Task: estimate the r2SCAN+rVV10 result for rhombohedral H4GeNCl3 (R3).
Answer: formation energy -0.8 eV/atom

Task: estimate the vdW-DF-cx result for triclinic InSeO3F (P-1) (remark: doubtful: it includes the strain energy of another functional's geometry).
Answer: formation energy -1.3 eV/atom

Task: estimate the DFT-r2SCAN result for hexagonal RbKNaAs (P63mc).
Answer: formation energy -0.5 eV/atom

Q: What does optB88-vdW give for AgHfNbC (P2/m) (remark: doubtful: it includes the strain energy of another functional's geometry)?
A: The formation energy is -0.4 eV/atom.

Task: estimate the vdW-DF2 result for tetragonal Sr2TiNbO6 (I4/m).
Answer: formation energy -3.4 eV/atom

Task: estimate the DFT-HSE06 result for trigonal RbAlBiH (P3m1).
Answer: formation energy -0.3 eV/atom

Task: estimate the DFT-r2SCAN result for orthorhombic CsKMgPb (Amm2).
Answer: formation energy -0.2 eV/atom

Q: What does RPA@r2SCAN give for hexagonal ZnWN2 (P63/mmc)?
A: The formation energy is -0.4 eV/atom.

Q: What does MACE-MPA-0 (machine-learned potential) give for tetragonal Ru2CoAl4 (P4/mmm)?
A: The formation energy is -0.5 eV/atom.

Q: What does DFT-PBEsol give for trigonal Pu2O2S (P-3m1)?
A: The formation energy is -2.9 eV/atom.

Task: estimate the AM05 result for SrAu3Ni2 (P6/mmm).
Answer: formation energy -0.3 eV/atom

Task: estimate the DFT-r2SCAN result for monoclinic Cu2HgSiSeTe3 (Cm) (Cm-ordered, unlike-pair fraction 50%).
Answer: formation energy -0.1 eV/atom

Q: What does PET-OMAD-S (machine-learned potential) give for tetragonal LiZnBN2 (I-4m2)?
A: The formation energy is -0.7 eV/atom.

Task: estimate the PET-OMAD-S (machine-learned potential) result for SrCa2In2As4 (P1) (P1 order).
Answer: formation energy -0.8 eV/atom

Q: What does DFT (LDA) give for monoclinic C6H7NTe3 (P21/m) (remark: doubtful: it includes the strain energy of another functional's geometry)?
A: The formation energy is 0.2 eV/atom.

Task: estimate the DFT-PBEsol result for orthorhombic CrRh (Pmma).
Answer: formation energy -0.1 eV/atom

Task: estimate the mBEEF result for orthorhombic TiWCo5Pt (Pmm2).
Answer: formation energy -0.2 eV/atom

Q: What does WC give for Ta4FeCu3 (Pmmm) (remark: doubtful: it includes the strain energy of another functional's geometry)?
A: The formation energy is 0.1 eV/atom.

Q: What does DFT-HSE06 give for triclinic BeAg2SiTe3S (P1)?
A: The formation energy is -0.3 eV/atom.

Q: What does DFT-HSE06 give for La2TaNbO8 (C2)?
A: The formation energy is -3.4 eV/atom.

Task: estimate the DFT-r2SCAN result for rhombohedral K5AuBi2 (R-3m).
Answer: formation energy -0.5 eV/atom

Q: What does DFT-HSE06 give for orthorhombic Ba2Pd3As3 (Immm)?
A: The formation energy is -1.0 eV/atom.

Q: What does OFR2 give for hexagonal Mo3GaC2 (P63/mmc) (remark: doubtful: it includes the strain energy of another functional's geometry)?
A: The formation energy is -0.1 eV/atom.

Q: What does DFT-HSE06 give for CaAsO3 (R-3) (remark: doubtful: it includes the strain energy of another functional's geometry)?
A: The formation energy is -1.9 eV/atom.